Simulation summary

Q: What does LDA give for tetragonal VWGeSi3 (P4mm) (remark: doubtful: it includes the strain energy of another functional's geometry)?
A: The energy of formation is -0.37 eV per atom.

Task: estimate the vdW-DF3-opt2 result for orthorhombic TlCuHfS3 (Cmcm) (remark: doubtful: it includes the strain energy of another functional's geometry).
Answer: energy of formation -1.13 eV per atom

Q: What does PET-MAD-S 1.6 (machine-learned potential) give for orthorhombic TaNb3W3 (Cmcm)?
A: The energy of formation is -0.03 eV per atom.

Task: estimate the r2SCAN result for orthorhombic HfSnS4 (Imma).
Answer: energy of formation -1.10 eV per atom

Q: What does r2SCAN give for orthorhombic Ru3Ga2Al (Cmmm)?
A: The energy of formation is -0.46 eV per atom.

Q: What does PBEsol give for monoclinic Zr6B3N2 (C2/m)?
A: The energy of formation is -1.04 eV per atom.

Task: estimate the PET-MAD-S 1.6+D3(BJ) (machine-learned potential) result for monoclinic Sb6S4Te5 (Cm).
Answer: energy of formation -0.20 eV per atom

Q: What does WC give for tetragonal Pb4SnSe2Te3 (I4mm) (remark: doubtful: it includes the strain energy of another functional's geometry)?
A: The energy of formation is -0.44 eV per atom.